Calculated properties

Q: What does PBE0 give for Ge4Sn4SeS3Te4 (space group Pm) (remark: doubtful)?
A: The calculated bandgap energy is 1.03 eV.

Task: estimate the DFT (PBEsol) result for ZrHfSc6O12 (space group Pm).
Answer: average DOS within approximately ±0.4 eV of the Fermi level 0.145 states/eV per atom, arithmetic mean of the Voigt and Reuss shear moduli 94.18 GPa, Hill-averaged Young's modulus 244.4 GPa, highest zone-center phonon frequency of the computed cell 630.6 1/cm, excess enthalpy over a mechanical mixture of P21/m Sc3ZrO6 and P21/m Sc3HfO6 0.011 meV atom⁻¹ and νH 0.297

Task: estimate the HISS result for a (010)-oriented surface of V2Sc2O7 (space group C2/m) (4.4 Å thick).
Answer: ionisation energy 5.23 eV

Task: estimate the HSE06+D3(BJ) result for a sheet of NbPtS2Se2 (space group Pm) (2 layers).
Answer: calculated bandgap energy 0.00 eV

Task: estimate the rVV10 result for a V_Mo^{0} center in MoTaS3Se (space group P-3m1) (pure-element reservoirs, 36-atom supercell).
Answer: formation energy E_f 5.14 eV

Q: What does BEEF-vdW give for a Pd_Ag center in Al3CuAg (space group P-3m1) (1 out of 8)?
A: The average DOS within approximately ±0.4 eV of the Fermi level is 0.290 states/eV per atom.

Task: estimate the DFT (r2SCAN) result for Al12Re (space group Im-3).
Answer: average DOS within approximately ±0.4 eV of the Fermi level 0.225 states/eV per atom

Q: What does rVV10 give for MoVS3Se (space group Cm)?
A: The mean atomic volume is 18.9 A^3/atom.

Task: estimate the DFT (r2SCAN) result for the (10-10) surface of TaIrRh (space group P63/mmc) (3.8 Å film).
Answer: E_surf 2.40 J m-2

Q: What does DFT (r2SCAN) give for a Co_Ni^{0} center in Ni2CoMo (space group I4/mmm) (36-atom simulation cell)?
A: The average outward displacement of the defect's nearest neighbors is -0.008 Å and the maximum change in position of a host atom is 0.021 Å.

Q: What does r2SCAN+D3(BJ) give for an As_Te center (site 1 of 2) in Hf5S2Se6Te2 (space group P3m1) (1 out of 6)?
A: The substitutional energy is 1.08 eV.

Task: estimate the DFT (r2SCAN) result for the (001) surface of CaInF6 (space group Fm-3m) (8.6 Å film).
Answer: average DOS within approximately ±0.2 eV of the Fermi level 2.329 states/eV per atom